* HgGeSe2, nanosheet: HSE06 (remark: doubtful: the step to a band edge, which was taken from another method's bands, may not hold here) computed smallest direct gap 0.647 eV
* Ba3HfSn2O9 [P4/mmm, tetragonal]: r2SCAN computed smallest direct gap 2.506 eV